First-principles data

r2SCAN ΔSCF on r2SCAN+rVV10 geometries run on pristine (-111) facet of m-HfO2, I atom (bonded to Hf) of intact adsorbed HfI4, adsorption density 0.76 nm⁻² (remark: not checked against measurements) finished: I 3d5/2 binding energy shift relative to I bonded to Hf in gas-phase HfI4 = -2.21 eV, initial-state contribution to the iodine 3d5/2 chemical shift from iodine bonded to hafnium in HfI4 vapour = -1.25 eV, final-state contribution to the I 3d5/2 core-level shift relative to I bonded to Hf in gas-phase HfI4 = -0.96 eV